rev-vdW-DF2 run on Zr(NEtMe)4 adsorbed on bare TiN(100), coverage 0.56 × 10¹⁴ cm⁻², molecular state finished: min. d(Zr–N), adsorbate Zr to surface N = 2.34 Å
rev-vdW-DF2 run on ZrCl4 adsorbed on clean cubic TaN(100) (distorted), coverage 0.65 × 10¹⁴ cm⁻², molecular state (remark: the thin slab distorts; the surface is metastable, as it has a lower form) finished: min. d(Zr–N), adsorbate Zr to surface N = 2.16 Å